First-principles data

At the r²SCAN+rVV10 level, thiospinel CuIr₂S₄ shows a formation energy of -0.49 eV per atom. At the r²SCAN+U level, K2Fe2O(BO3)2 (space group P321) shows a formation energy of -2.20 eV per atom. At the PBEsol level, L10 NiPt (space group P4/mmm) shows a phonon-limited resistivity at 300 K along the best direction of 4.18 μΩ cm, a mean spin polarisation of a current that phonons alone scatter of 56 %, a size of the mean spin polarisation of a current that phonons alone scatter of 56 % and a largest spin polarisation along any direction of a current that phonons alone scatter of 58 %. According to Boltzmann equation in PET-MAD, on a structure that the potential relaxed and DFT didn't, with S's mass set to 244, La2O2S (space group P-3m1) (temperature: 300, mass of: S, mass: 244.0) has a share of the lattice thermal conductivity that is tunnelling between modes at 300 K by the Boltzmann equation in a learned potential, with one element's mass changed of 1.38 %, a share of the heat-carrying phonons' scattering that is by four-phonon collisions at 300 K by the Boltzmann equation in a learned potential, with one element's mass changed of 5.5 %, a free path beyond which half of the heat is carried at 300 K by the Boltzmann equation in a learned potential, with one element's mass changed of 37.2 nm, a lattice thermal conductivity along a at 300 K by the Boltzmann equation in a learned potential, with one element's mass changed of 6.43 W/(m K), a lattice thermal conductivity along b at 300 K by the Boltzmann equation in a learned potential, with one element's mass changed of 6.43 W/(m K) and a lattice thermal conductivity along c at 300 K by the Boltzmann equation in a learned potential, with one element's mass changed of 5.50 W/(m K). According to HSE06, TiSiO4 (space group Cmmm) has a lattice thermal conductivity along a at 300 K by the Boltzmann equation in HSE06 of 23.05 W/(m K), a lattice thermal conductivity along b at 300 K by the Boltzmann equation in HSE06 of 19.44 W/(m K), a lattice thermal conductivity along c at 300 K by the Boltzmann equation in HSE06 of 35.65 W/(m K), a free path beyond which half of the heat is carried at 300 K by the Boltzmann equation in HSE06 of 31.8 nm, a mean lattice thermal conductivity with one isotope of each element at 300 K by the Boltzmann equation in HSE06 of 26.27 W/(m K) and a share of the heat-carrying phonons' scattering that is by four-phonon collisions at 300 K by the Boltzmann equation in HSE06 of 6.0 %. At the Boltzmann equation in r²SCAN level, orthorhombic CdGaPS (space group Pca2₁) (temperature: 300) shows a mean lattice thermal conductivity at 300 K by the Boltzmann equation in r2SCAN of 10.67 W/(m K), a lattice thermal conductivity in r2SCAN at 300 K in the worst direction of 9.00 W/(m K), a ratio of the best direction's lattice thermal conductivity to the worst's at 300 K by the Boltzmann equation in r2SCAN of 1.29, a mean width of the phonons, as a share of their frequency, at 300 K by the Boltzmann equation in r2SCAN of 0.80 % and a share of the lattice thermal conductivity that is tunnelling between modes at 300 K by the Boltzmann equation in r2SCAN of 1.00 %. According to HSE06, AuGaTeS (space group Cc) has a calculated least direct gap of 2.12 eV. According to r²SCAN+rVV10, tetragonal CuIn₂AsS₂ (space group I4̄m2) has a bulk modulus of 70 GPa.